We ran transition-state theory on optB88-vdW//r2SCAN+rVV10 on the reaction O-H* + Ru(EtCp)(dmpd) → O-Ru(EtCp)* + Hdmpd (Ru(EtCp)(dmpd) = (2,4-dimethylpentadienyl)(ethylcyclopentadienyl)ruthenium) at a full inhibitor layer of acetic acid (bound by AcOH + OH* → C2H3O2* + H2O; 0.7 per nm²) on model SiOCH: methylated a-SiO₂, 2.8 Si-CH₃ nm⁻², 1.4 OH nm⁻² (surface cell area 1.45 nm², p = 10 Pa) (remark: not checked against measurements; one patch of a glass that a learned potential made; the slab may have a lower form; the top may be a constrained point on the way into the layer; with estimated vibrations) and found that its Arrhenius Ea of the reaction from the adsorbed state at 250 °C is 1.37 eV, its log10 of the surface reaction rate constant relative to the adsorbed state, k in s⁻¹, T = 250 °C is -0.1, its log10 of the rate constant of the reverse reaction in s⁻¹ at 250 °C is 7.7 and its log10 of the reaction probability at 250 °C is -12.8. We ran transition-state theory on rev-vdW-DF2//r2SCAN+rVV10 on the reaction [C6H5N]H* + Mo(NMe2)4 → [C6H5N]Mo(NMe2)3* + HNMe2 (Mo(NMe2)4 = tetrakis(dimethylamido)molybdenum) at a full inhibitor layer of aniline (bound by aniline → C6H6N* + ½ H2; 2.6 per nm²), less one molecule per cell, on bare Mo(110) (1.54 nm² cell, gas at 10 Pa) (remark: not checked against measurements; an unconfirmed saddle; its electronic state is in doubt; with estimated vibrations) and found that its Arrhenius Ea of the reaction from the adsorbed state at 250 °C is 0.17 eV and its log10 of the surface reaction rate constant relative to the adsorbed state, k in s⁻¹, T = 250 °C is 7.8. We ran transition-state theory on HSE06-D3(BJ)//r2SCAN+rVV10 on the reaction O-H* + HfCp(NMe2)3 → O-Hf(C5H5)(NMe2)2* + HNMe2 (HfCp(NMe2)3 = (cyclopentadienyl)tris(dimethylamido)hafnium) at a full inhibitor layer of butanoic acid (bound by nPrCOOH + OH* → C4H7O2* + H2O; 5.0 per nm²), less one molecule per cell, on amorphous HfO₂ with 6.7 OH/nm² (surface cell area 1.19 nm², p = 10 Pa) (remark: not checked against measurements; a surface atom is drawn up, over an unknown barrier; an unconfirmed saddle; one patch of a glass that a learned potential made; with estimated vibrations) and found that its Arrhenius Ea of the reaction from the adsorbed state at 250 °C is 1.93 eV, its log10 of the surface reaction rate constant relative to the adsorbed state, k in s⁻¹, T = 250 °C is -8.0, its log10 of the rate constant of the reverse reaction in s⁻¹ at 250 °C is 8.0 and its log10 of the reaction probability at 250 °C is -18.8. We ran transition-state theory on rev-vdW-DF2//r2SCAN+rVV10 on the reaction Ru(CO)3(tmm·H)* + H2 → RuH(CO)3(tmm·H)* + H* (with that H on an atom that held the fragment, and then RuC7H8O3 leaves to the gas) on amorphous TiO2 with 4.1 OH per nm², carrying the product of O-H* + Ru(tmm)(CO)3 → O-Ru(CO)3(tmm·H)* (1.46 nm² cell, gas at 10 Pa) (remark: not checked against measurements; a lower path may exist; one patch of a glass that a learned potential made) and found that its Arrhenius Ea of the reaction from the adsorbed state at 250 °C is 1.20 eV, its log10 of the surface reaction rate constant relative to the adsorbed state, k in s⁻¹, T = 250 °C is 0.6, its log10 of the rate constant of the reverse reaction in s⁻¹ at 250 °C is 0.3 and its log10 of the reaction probability at 250 °C is -13.7. When the reaction Hf(MeCp)2Me(OMe) → Hf(MeCp)2(OMe)* + Me* (Hf(MeCp)2Me(OMe) = methoxo(methyl)bis(methylcyclopentadienyl)hafnium) at a full inhibitor layer of 3-hexyne (bound by hexyne → C6H9* + ½ H2; 2.7 per nm²) on clean Cu(111) surface (surface cell area 1.48 nm², p = 10 Pa) is calculated with transition-state theory on r2SCAN+rVV10 (remark: not checked against measurements; an unconfirmed saddle; the inhibitors move aside, over an unknown barrier; with estimated vibrations), the Arrhenius Ea of the reaction from the adsorbed state at 250 °C is 2.80 eV, the log10 of the prefactor of the reaction from the adsorbed state in s⁻¹ at 250 °C is 11.6, the log10 of the surface reaction rate constant relative to the adsorbed state, k in s⁻¹, T = 250 °C is -15.4 and the log10 of the reaction probability at 250 °C is -28.3. We ran transition-state theory on rev-vdW-DF2//r2SCAN+rVV10 on the reaction MoF6 → MoF5* + F* on bare Ru(0001) (1.01 nm² cell, gas at 10 Pa) (remark: this method missed its lab check on sticking probabilities) and found that its Arrhenius Ea of the reaction from the adsorbed state at 250 °C is 0.04 eV, its log10 of the surface reaction rate constant relative to the adsorbed state, k in s⁻¹, T = 250 °C is 12.3, its log10 of the rate constant of the reverse reaction in s⁻¹ at 250 °C is 6.6 and its log10 of the reaction probability at 250 °C is 0.0. We ran transition-state theory on r2SCAN+rVV10 on the reaction [C4H9S]* + MoCl5 → Cl* + [C4H9S]MoCl4 at a full inhibitor layer of butanethiol (bound by BuSH → C4H9S* + ½ H2; 5.6 per nm²), less one molecule per cell, on clean TiN(100) (surface cell area 1.78 nm², p = 10 Pa) (remark: not checked against measurements; from a constrained structure, not a true saddle; the adsorbed precursor is ionized, so this holds only at about one per cell; the reference layer relaxed to a lower form; the top may be a constrained point on the way into the layer; with estimated vibrations) and found that its Arrhenius Ea of the reaction from the adsorbed state at 400 °C is 0.62 eV, its log10 of the prefactor of the reaction from the adsorbed state in s⁻¹ at 400 °C is 12.2 and its log10 of the surface reaction rate constant relative to the adsorbed state, k in s⁻¹, T = 400 °C is 7.5. We ran transition-state theory on r2SCAN+rVV10 on the reaction [C6H4N3]* + MoCl5 → Cl* + [C6H4N3]MoCl4 at a full inhibitor layer of benzotriazole (bound by benzotriazole + NH2* → C6H4N3* + NH3; 3.4 per nm²) on amorphous Si3N4 with 4.3 NH2 and 4.3 NH per nm² (1.16 nm² cell, gas at 10 Pa) (remark: not checked against measurements; from a constrained structure, not a true saddle; its edge-sharing tetrahedra may be unusually reactive; one patch of a glass that a learned potential made; the slab has a lower form; with estimated vibrations) and found that its Arrhenius Ea of the reaction from the adsorbed state at 400 °C is 1.20 eV, its log10 of the prefactor of the reaction from the adsorbed state in s⁻¹ at 400 °C is 10.7, its log10 of the surface reaction rate constant relative to the adsorbed state, k in s⁻¹, T = 400 °C is 1.7, its log10 of the rate constant of the reverse reaction in s⁻¹ at 400 °C is 6.9 and its log10 of the reaction probability at 400 °C is -10.5. When the reaction Mo(CO)6 → Mo(CO)5* + CO* at a full inhibitor layer of iodoethane (bound by EtI → C2H4* + I* + ½ H2; 2.7 per nm²) on clean W(110) surface (surface cell area 1.48 nm², p = 10 Pa) is calculated with transition-state theory on rev-vdW-DF2//r2SCAN+rVV10 (remark: not checked against measurements; from a constrained structure, not a true saddle; the inhibitors move aside, over an unknown barrier; the top may be a constrained point on the way into the layer; with estimated vibrations), the Arrhenius Ea of the reaction from the adsorbed state at 250 °C is 0.60 eV, the log10 of the surface reaction rate constant relative to the adsorbed state, k in s⁻¹, T = 250 °C is 4.2, the log10 of the rate constant of the reverse reaction in s⁻¹ at 250 °C is 0.3 and the log10 of the site-normalized forward reaction rate in s⁻¹ at 250 °C, treating the reaction as irreversible is -5.6. When the reaction [C6H6N]* + Ru(tmm)(CO)3 → [C6H6N]Ru(tmm)(CO)2* + CO (Ru(tmm)(CO)3 = tricarbonyl(trimethylenemethane)ruthenium) at a full inhibitor layer of aniline (bound by aniline + OH* → C6H6N* + H2O; 3.8 per nm²) on disordered RuO₂ layer on Ru(0001), with 3.8 OH per nm² (a model of ruthenium's native oxide) (surface cell area 1.57 nm², p = 10 Pa) is calculated with transition-state theory on rev-vdW-DF2//r2SCAN+rVV10 (remark: not checked against measurements; from a constrained structure, not a true saddle; its electronic state is in doubt; one patch of a glass that a learned potential made; with estimated vibrations), the Arrhenius Ea of the reaction from the adsorbed state at 250 °C is 3.63 eV, the log10 of the surface reaction rate constant relative to the adsorbed state, k in s⁻¹, T = 250 °C is -22.6 and the log10 of the reaction probability at 250 °C is -37.4. We ran transition-state theory on HSE06-D3(BJ)//r2SCAN+rVV10 on the reaction O-H* + SiMe2Cl2 → O-SiMe2Cl* + HCl (SiMe2Cl2 = dichlorodimethylsilane) on amorphous Al₂O₃ with 7.2 OH/nm² (surface cell area 1.11 nm², p = 10 Pa) (remark: r2SCAN+rVV10 missed its lab check on sticking probabilities; one patch of a glass that a learned potential made; the slab has a lower form) and found that its Arrhenius Ea of the reaction from the adsorbed state at 250 °C is 0.04 eV, its log10 of the surface reaction rate constant relative to the adsorbed state, k in s⁻¹, T = 250 °C is 12.6 and its log10 of the reaction probability at 250 °C is 0.0. We ran transition-state theory on rev-vdW-DF2//r2SCAN+rVV10 on the reaction O-H* + hexyne → O-(hexyne·H)* (hexyne = 3-hexyne) on hydroxylated monoclinic ZrO₂(1̄11) with 4.5 bridging OH nm⁻² (surface cell area 1.33 nm², p = 10 Pa) (remark: this method missed its lab check on sticking probabilities; a lower path may exist) and found that its Arrhenius Ea of the reaction from the adsorbed state at 250 °C is 1.08 eV, its log10 of the surface reaction rate constant relative to the adsorbed state, k in s⁻¹, T = 250 °C is 1.6, its log10 of the rate constant of the reverse reaction in s⁻¹ at 250 °C is -0.2 and its log10 of the site-normalized forward reaction rate in s⁻¹ at 250 °C, treating the reaction as irreversible is -5.6. We ran transition-state theory on rev-vdW-DF2//r2SCAN+rVV10 on the reaction O-H* + CoCp2 → O-Co(C5H5)* + CpH (CoCp2 = bis(cyclopentadienyl)cobalt) on Cu₂O(100) with bridging OH at an areal density of 5.6/nm², standing in for copper's native oxide (surface cell area 1.43 nm², p = 10 Pa) (remark: this method missed its lab check on sticking probabilities; a spin crossing wasn't calculated) and found that its Arrhenius Ea of the reaction from the adsorbed state at 250 °C is 1.18 eV, its log10 of the surface reaction rate constant relative to the adsorbed state, k in s⁻¹, T = 250 °C is 0.2, its log10 of the rate constant of the reverse reaction in s⁻¹ at 250 °C is 8.6 and its log10 of the reaction probability at 250 °C is -11.8. When the reaction O-H* + SiMe3(NMe2) → O-SiMe3* + HNMe2 (SiMe3(NMe2) = (dimethylamino)trimethylsilane) on Si0.5Ge0.5(100), with OH on each dimer's Si and H on its Ge, on alternate sides of the row (1.22 nm² cell, gas at 10 Pa) is calculated with transition-state theory on HSE06-D3(BJ)//r2SCAN+rVV10 (remark: r2SCAN+rVV10 missed its lab check on sticking probabilities; one random arrangement of the alloy), the Arrhenius Ea of the reaction from the adsorbed state at 250 °C is 0.59 eV, the log10 of the surface reaction rate constant relative to the adsorbed state, k in s⁻¹, T = 250 °C is 6.0, the log10 of the rate constant of the reverse reaction in s⁻¹ at 250 °C is 0.1 and the log10 of the reaction probability at 250 °C is -4.3. We ran transition-state theory on HSE06-D3(BJ)//r2SCAN+rVV10 on the reaction O-H* + Hf(NMe2)4 → O-Hf(NMe2)3* + HNMe2 (Hf(NMe2)4 = tetrakis(dimethylamido)hafnium) on hydroxylated wurtzite ZnO(0001), with 5.6 bridging OH per nm² (1.08 nm² cell, gas at 10 Pa) (remark: r2SCAN+rVV10 missed its lab check on sticking probabilities; crowded by its periodic images; includes a rearrangement of the surface; the polar slab has an unscreened field) and found that its Arrhenius Ea of the reaction from the adsorbed state at 250 °C is 0.38 eV and its log10 of the surface reaction rate constant relative to the adsorbed state, k in s⁻¹, T = 250 °C is 8.7. We ran transition-state theory on r2SCAN+rVV10 on the reaction Si-H* + MoOCl4 → Si-Cl* + MoHOCl3 on H/4H-SiC(0001) (one H on every first-layer Si) (surface cell area 0.98 nm², p = 10 Pa) (remark: this method missed its lab check on sticking probabilities; an electron probably moves on adsorption; on the hexagonally stacked one of this polytype's two terraces; with estimated vibrations) and found that its Arrhenius Ea of the reaction from the adsorbed state at 250 °C is 1.83 eV, its log10 of the prefactor of the reaction from the adsorbed state in s⁻¹ at 250 °C is 12.1 and its log10 of the surface reaction rate constant relative to the adsorbed state, k in s⁻¹, T = 250 °C is -5.6.